Crystal & Case & Theory & Remark & Result \\
\hline
vacuum-separated HfO$_{2}$ (001) slab containing 6 cation planes and constructed from the non-centrosymmetric orthorhombic structure (space group Pca2_1) & [001] polar axis, two-sided NH$_{3}$ adsorption, 1 per side per 26 Å² cell, sides defined by the as-cut polarization & r2SCAN+rVV10 & not checked against measurements; the film left that phase as it relaxed, and what it became depends on the search & mean bond length of NH3 bound to 1 cation (at the polarization's negative face) 2.30 Å; mean Bader charge of NH3 bound to 1 cation (at the polarization's negative face) 0.08 e; mean bond length of O bound to 2 cations (at the polarization's negative face) 1.98 Å; mean Bader charge of O bound to 2 cations (at the polarization's negative face) -1.25 e; mean bond length of O bound to 4 cations (at the polarization's negative face) 2.20 Å; mean Bader charge of O bound to 4 cations (at the polarization's negative face) -1.37 e \\
freestanding (111)-oriented monoclinic ZrO$_{2}$ (P21/c) thin film with a thickness of 5 cation layers & 3 NH$_{3}$(ads) per side per cell, cell area 49 Å² & r2SCAN+rVV10 & not checked against measurements & mean bond length of NH3 bound to 1 cation (at the surface) 2.42 Å; mean Bader charge of NH3 bound to 1 cation (at the surface) 0.03 e; mean bond length of O bound to 2 cations (at the surface) 2.06 Å; mean Bader charge of O bound to 2 cations (at the surface) -1.31 e; mean bond length of O bound to 3 cations (at the surface) 2.15 Å; mean Bader charge of O bound to 3 cations (at the surface) -1.33 e \\